Task: estimate the HSE06 result for Co₂WAl₃ intermetallic (space group No. 115) (remark: doubtful: it includes the strain energy of another functional's geometry).
Answer: formation energy 0.1 eV per atom

Task: estimate the HSE06+D3 result for C₁₀H₈N₆ (space group No. 4) (at 1.5 gigapascals).
Answer: theoretical smallest direct gap 4.949 eV

Q: What does SevenNet-0 (machine-learned potential) give for Sc₃InO (scandium indium oxide) (space group No. 221) (under uniaxial strain of +1.5% in the [111] direction)?
A: The volume is 18 Å³ per atom.

Q: What does HSE06 give for AgBGeSe₄ (space group No. 82)?
A: The volume is 23 Å³ per atom.

Q: What does PBEsol give for DyInCu₃Au intermetallic (space group No. 8) (at the lattice parameters of DyAgCu₃Au)?
A: The spin polarisation near the Fermi level is -84.95 % and the largest spin moment on one atom is 4.656 μB.

Q: What does WC give for chalcopyrite zinc germanium diphosphide (remark: doubtful)?
A: The mean electron effective mass is 0.35 electron masses.

Task: estimate the PET-OMat-S (machine-learned potential) result for ZnFeIr₂ intermetallic (space group No. 225).
Answer: shear modulus (Hill average) 96.01 GPa, Young's modulus (Hill average) 253.7 GPa, elastic constant C11 319.6 GPa, elastic constant C12 194.5 GPa, elastic constant C44 128.0 GPa and Poisson's ratio (Hill average) 0.321

Task: estimate the PBEsol result for Co₃AgAl₄ intermetallic (space group No. 123) (at 6 gigapascals).
Answer: theoretical band gap 0.0 eV